Calculations on the gas-phase dissociative electron attachment e⁻ + BMe2(NiPr2) → BMe(NiPr2)⁻ + CH3 with ωB97M-V//ωB97X-D3(BJ) (remark: not checked against measurements) yield a thermochemical threshold energy at 0 K of 4.39 eV.

With binary-encounter-Bethe (BEB) theory on G0W0 levels//ωB97X-D3(BJ), we obtain for gaseous Zn(SiH3)2 (name: bis(silyl)zinc) (remark: not checked against measurements) a total electron-impact ionization cross section at 10 eV of 0.266 Å², a total electron-impact ionization cross section at 12 eV of 0.830 Å², a total electron-impact ionization cross section at 15 eV of 3.00 Å², a total electron-impact ionization cross section at 20 eV of 6.29 Å², a total electron-impact ionization cross section at 30 eV of 10.3 Å² and a total electron-impact ionization cross section at 50 eV of 12.7 Å².

With DFT-r2SCAN, we obtain for a Zn atom (bonded to 5 O; to 4 O without the defect; 3.85 Å from the defect) at an O vacancy (charge +2; the missing O was bonded to 1 In and 3 Zn; nearest metals Zn at 1.6 Å, Zn at 2.2 Å, Zn at 2.2 Å, In at 3.2 Å and In at 3.3 Å) in amorphous In-Zn-O with In:Zn = 1:2 (remark: such values missed their lab check; a learned potential made the glass; includes a lasting rearrangement of the glass) a quadrupole coupling C_Q of ⁶⁷Zn of -22.3 MHz and a field-gradient asymmetry η of 0.35.

With G0W0@r2SCAN + r2SCAN relaxation energies, we obtain for interstitial Ag in alpha-TeO2 [P41212] (remark: a lower state may be missing; less sure for a partly filled d or f shell; the host's gap may be too narrow; not converged with the cell's size; not checked against measurements) a transition level above valence band (+2/+1) of 0.53 eV.

Calculations on interstitial O near the interface of amorphous ZrO2 on amorphous Al2O3 (4.3 Å into the amorphous ZrO2 from interface 1, bonded to 1 O + 2 Zr at charge +2, bonded to 3 Zr at charge -2) with DFT-HSE06 (remark: one site in one model; a metastable level; its depth differs with its charge; this method missed its lab check) yield a transition level above valence band of amorphous ZrO2 (+1/0) of 1.02 eV, a transition level below conduction band of amorphous ZrO2 (+1/0) of 4.04 eV, a transition level above valence band of amorphous Al2O3 (+1/0) of 1.05 eV, a transition level below conduction band of amorphous Al2O3 (+1/0) of 4.39 eV, a transition level above valence band of amorphous ZrO2 (-1/-2) of 1.54 eV and a transition level below conduction band of amorphous ZrO2 (-1/-2) of 3.52 eV.

Calculations on an As vacancy near the pseudomorphic In<sub>0.5</sub>Al<sub>0.5</sub>As/In<sub>0.5</sub>Ga<sub>0.5</sub>As(001) interface (0.7 Å into the In0.5Ga0.5As from interface 1, at a site bonded to 1 Al + 1 Ga + 2 In) with DFT-r2SCAN (remark: one site in one model; the defect moves or rebonds away from this site; not converged with the cell's size; the same calculation in HSE06 missed its lab check) yield an effective correlation energy U (charge -2) of -0.06 eV.

Calculations on an N vacancy near the interface of a SiO<sub>2</sub> layer on the polar faces of GaN (5.9 Å from the SiO<sub>2</sub>/N-face GaN(000-1) interface (interface 2), on the GaN side) with TASK (remark: one site in one model; the same calculation in HSE06 missed its lab check) yield a transition level above valence band of GaN (+1/0) of 2.58 eV and a transition level above valence band of GaN (0/-1) of 2.63 eV.

Calculations on the gas-phase protolysis Nb((CH3)3CN)(N(CH3)2)3 + (CH3)2NNH2 → Nb(CH3N(CH3)NH)((CH3)3CN)(N(CH3)2)2 + HN(CH3)2 with transition-state theory with Eckart tunneling on ωB97M-V//ωB97X-D3(BJ) (remark: this method missed its lab check on rates) yield a log10 of the rate constant in cm³ molecule⁻¹ s⁻¹ (100 °C, high-pressure limit) of -19.2, a log10 of the rate constant in cm³ molecule⁻¹ s⁻¹ (200 °C, high-pressure limit) of -18.7, a log10 of the rate constant in cm³ molecule⁻¹ s⁻¹ (300 °C, high-pressure limit) of -18.3 and a log10 of the rate constant in cm³ molecule⁻¹ s⁻¹ (400 °C, high-pressure limit) of -18.0.